* BN (boron nitride) (space group P-6m2, hexagonal), free-standing 2D crystal, 1L: HSE06 ionization potential 6.64 eV
* Zr2Ti2Te5Se3, free-standing 2D crystal: PBEsol heat of formation -0.91 eV per atom